Simulation summary

formula	system	method	remark	result
a free-standing (001) film of 6 cation layers cut from polar orthorhombic (Pca21) ZrO2	polar axis c, with 2 × (O replaced by NH) on each face per 27 Å² cell, faces named by its polarization as cut	one-shot HSE06 on r2SCAN+rVV10 orbitals and geometries	not checked against measurements; the film left that phase as it relaxed, and what it became depends on the search; rough, as the bare film leaves this phase	energy of reaction of the bare film with NH₃ to release H₂O, per O replaced by NH (exothermic if negative) 1.014 eV
t-HfO₂ (110) slab in vacuum (P42/nmc, 6 cation layers)	indexed on a 3.6 × 3.6 × 5.2 Å cell, with 3 H2O taken up on each face per 26 Å² cell	PBEsol on r2SCAN+rVV10 geometries	the same calculation in r2SCAN+rVV10 missed its lab check; the bare film was held to its symmetry	energy of adsorption on the initially bare film, per H₂O (negative when energetically favoured) -1.411 eV